compound & case & method & remark & shortest bond length Zr-O [Å] & longest bond length Zr-O [Å] & bond length Zr-F (to the adsorbate) [Å] \\
\hline
clean ($\bar{1}$11)-oriented monoclinic ZrO$_{2}$ surface & surface Zr atom (bonded to 6 O, and to F of the adsorbate; 0.8 Å below the adsorbate-free surface's top heavy atom; one of 2 alike) beside reacted CF2 (split into CF (on O and Zr) and F (on Zr)), 0.75 nm⁻² coverage & r²SCAN+rVV10 & other products may be lower & 2.00 & 2.23 & 2.72 \\